Calculated properties

compound & case & theory & remark & result \\
\hline
aqueous-phase F⁻ attack that cleaves the Si–N bond of the SiN_x model cluster Si(OH)$_3$-NHSiH$_3$ & 4 additional explicit water molecules, 1 M etchant, associative mechanism & ωB97M-V/C-PCM//B3LYP-D4 & this method missed its lab check; the change with temperature is unreliable; ωB97M-V's Si-N barriers are far below those from measured etch rates & log10 of the pseudo-first-order Eyring rate constant per bond in s⁻¹ at 80 °C and 1 mol/L etchant 2.8 \\
aqueous-phase Si–Cl bond cleavage by H2O in a Si(SiH$_3$)$_3$–Cl cluster representing silicon after halogen etching & 1 further explicit water, in pure water, direct path with no adduct & ωB97M-V/C-PCM//B3LYP-D4 & this method missed its lab check; the change with temperature is unreliable; rough, as its top isn't a saddle; a lower path may exist & log10 of the Eyring rate constant per bond (s⁻¹) in pure water at 80 °C -0.5; log10 of the Eyring rate constant per bond (s⁻¹) in pure water at 160 °C 0.7 \\
the aqueous cleavage of the Si-Ge bond of SiH(GeH3)(OH)-GeH3 (a cluster model of SiGe) by OH⁻ with N(CH3)4⁺ & 3 further explicit waters, etchant at 1 mol/L, its parts already together, associative path & PBE0-D3(BJ)/SMD//B3LYP-D4 & this method missed its lab check; the change with temperature is unreliable; ωB97M-V's barriers for Ge and SiGe are far above those from measured etch rates & log10 of the pseudo-first-order Eyring rate constant per bond in s⁻¹ at 80 °C and 1 mol/L preassociated etchant 3.0 \\
hydrolysis of B-N in B(NH$_2$)(OH)-NHB(NH$_2$)$_2$ (boron nitride cluster model) in aqueous solution & +3 explicit H2O, pure H2O, associative & ωB97M-V/C-PCM//B3LYP-D4 & this method missed its lab check; the change with temperature is unreliable & log10 of the Eyring rate constant per bond (s⁻¹) in pure water at 80 °C -2.1; log10 of the Eyring rate constant per bond (s⁻¹) in pure water at 160 °C -1.2 \\
neutral hydrolysis of the Ti–N bond of TiF$_3$-NHTi(OH)$_3$ (a model cluster for the oxidized titanium nitride surface) in water & 3 extra explicit H2O, pure water, hydrolysis reaction & PBE0-D3(BJ)/SMD//B3LYP-D4 & this method missed its lab check; the change with temperature is unreliable; the metal has fewer neighbors than in many solids, so may react far more easily than its film; the metal may hold too few waters; ωB97M-V's barriers on metals are below measured ones; forms with a further bridge, which can be much lower, were left out & log10 of the Eyring rate constant per bond (s⁻¹) in pure water at 80 °C 7.9; log10 of the Eyring rate constant per bond (s⁻¹) in pure water at 160 °C 9.0 \\
W–O bond cleavage in WO$_2$(OH)-OWO$_2$OH (a cluster model of WO$_3$) by Cl⁻ in aqueous solution & with 3 extra explicit water molecules and 1 M etchant, route where the new group first attaches to the metal & r2SCAN-D4/SMD//B3LYP-D4 & this method missed its lab check; the change with temperature is unreliable; rough, as its top isn't a saddle; the metal has fewer neighbors than in many solids, so may react far more easily than its film; the metal may hold too few waters; ωB97M-V's barriers on metals are below measured ones; forms with a further bridge, which can be much lower, were left out & log10 of the pseudo-first-order Eyring rate constant per bond in s⁻¹ at 80 °C and 1 mol/L etchant 6.4 \\
the aqueous cleavage of the Si-O bond of Si(C(CH3)3)(OH)2-OSiH3 (a cluster model of a low-k film or a silane's monolayer) by acid hydrolysis with H3O⁺ & 3 further explicit waters, etchant at 1 mol/L, associative path & LC-ωPBE-D3(BJ)/SMD//B3LYP-D4 & this method missed its lab check; the change with temperature is unreliable; probably too high, as the hydronium must stay beside the bond & log10 of the pseudo-first-order Eyring rate constant per bond in s⁻¹ at 80 °C and 1 mol/L etchant -4.6; log10 of the pseudo-first-order Eyring rate constant per bond in s⁻¹ at 160 °C and 1 mol/L etchant -3.3 \\
Si–H bond scission by HF(aq) in the SiH(SiH$_3$)$_2$–H cluster model of Si & 1 additional explicit water molecule(s), etchant 1 mol/L, direct mechanism without adduct & PBE0-D3(BJ)/SMD//B3LYP-D4 & this method missed its lab check; the change with temperature is unreliable & log10 of the pseudo-first-order Eyring rate constant per bond in s⁻¹ at 80 °C and 1 mol/L etchant -9.4 \\
aqueous-phase Si–H bond scission in SiH$_3$-H by water (aided by NH$_3$) & 3 additional explicit water molecules, 1 M etchant, associative mechanism & r2SCAN-D4/SMD//B3LYP-D4 & this method missed its lab check; the change with temperature is unreliable; rough, as its top isn't a saddle & log10 of the pseudo-first-order Eyring rate constant per bond in s⁻¹ at 80 °C and 1 mol/L etchant -0.7 \\
H$_3$PO$_4$-mediated Si–O bond hydrolysis in Si(OSiH$_3$)$_2$F–OSiH$_3$ (SiO$_2$ cluster model) in water & 3 additional explicit water molecules, 1 M etchant, associative mechanism & ωB97M-V/SMD//B3LYP-D4 & this method missed its lab check & log10 of the pseudo-first-order Eyring rate constant per bond in s⁻¹ at 25 °C and 1 mol/L etchant 1.9; decimal logarithm of the second-order Eyring rate coefficient per bond in dm³ mol⁻¹ s⁻¹ at 25 °C and infinite dilution 1.9 \\
the aqueous cleavage of the Si-C bond of SiF3-CH3 (a cluster model of a low-k organosilicate) by water & 6 further explicit waters, in pure water, associative path & LC-ωPBE-D3(BJ)/SMD//B3LYP-D4 & this method missed its lab check; the change with temperature is unreliable & log10 of the Eyring rate constant per bond (s⁻¹) in pure water at 80 °C -9.5; log10 of the Eyring rate constant per bond (s⁻¹) in pure water at 160 °C -7.1 \\
hydrolysis of the Al–As bond in the AlAs cluster model Al(OH)$_2$(H$_2$O)-AsH$_2$ by H2O in aqueous solution & 3 extra explicit H2O, pure water, hydrolysis reaction & PBE0-D3(BJ)/SMD//B3LYP-D4 & this method missed its lab check; the change with temperature is unreliable; the metal has fewer neighbors than in many solids, so may react far more easily than its film; the metal may hold too few waters; ωB97M-V's barriers on metals are below measured ones & log10 of the Eyring rate constant per bond (s⁻¹) in pure water at 80 °C 6.5; log10 of the Eyring rate constant per bond (s⁻¹) in pure water at 160 °C 7.6 \\